## Ta at the Σ7 (0001) twist grain boundary in hcp Ru, preferred segregation site, areal solute density 1/1.33 nm⁻²
r²SCAN results
d_min(Ta-Ru) at the Ta solute: 2.60 Å
Bader charge on the Ta solute atom: 1.38 e
Voronoi cell volume of the Ta solute: 14.5 Å^3